GGA-PBEsol predicts that CuNiSr2Sb2 (P-6m2, No. 187) (+2.4% biaxial strain in the (0001) plane) has a volume of 26 Å^3/atom.
PET-OMat-S (machine-learned potential) predicts that CsMgSbBr6 (P312) (at 6 GPa) has a volume of 31 Å^3/atom.
rev-vdW-DF2 predicts that NbTa2AsP2 (Amm2, No. 38) (-1% uniaxial strain along [001]) has an electronic density of states near the Fermi level (within about 0.2 eV) of 0.172 states/eV per atom, an E(ε) − E(0) of 1.063 meV per atom and a uniaxial stress (tension positive) of -2.024 GPa.
PET-OMAD-S+D3(BJ) (machine-learned potential) gives BiMgLi (P63mc, No. 186) (remark: without LO-TO splitting) a highest Γ-point phonon frequency of 261 cm⁻¹.
HSE predicts that AgCuBeSiS4 (I-4, No. 82) has a calculated bandgap energy of 2.8 eV.
GGA-PBEsol predicts that HfNb3Ta2C6 (P3m1, No. 156) (on the lattice of Ta2Nb3VC6) has an electronic density of states near the Fermi level (within about 0.4 eV) of 0.307 states/eV per atom.
GGA-PBEsol predicts that Ga2Ba3O6 (I4/mmm, No. 139) has a volume of 15 Å^3/atom.
HSE predicts that MgO (Fm-3m, No. 225) (+1.6% uniaxial strain along [110]) has a calculated E_g^dir of 6.353 eV. Experiment gives unstrained MgO (rock salt, Fm-3m) a band gap of 7.7 eV.